Computed values

Task: estimate the r²SCAN result for the TaNbN2(20-21) surface in P-6m2, no. 187.
Answer: surface energy σ 2.51 J/m²

Task: estimate the r²SCAN result for the (110) surface of Y3AlO6 in Cmc21.
Answer: surface energy σ 1.14 J/m²